Simulation summary

yuanjiangite (SnAu), dilute solid solution of molybdenum
functional: DFT (r2SCAN)
remark: it replaces Au
E_sol at the solubility limit: 1.26 eV
solute-induced volume change: -4.7 Å³ per solute atom
impurity moment μ_imp: 1.3 μB

monoclinic Sn2TeSe6 (C2/m), Sb_Te defect, in the growth regime where the defect forms most readily
functional: r2SCAN+rVV10 with HSE06 band edges
defect formation energy E^f for a mid-gap Fermi level: 0.22 eV